monoclinic Mg6ZnAlSbTe7 [Pm, no. 6] by r2SCAN+rVV10 -> shear modulus 16 GPa, elastic modulus 42 GPa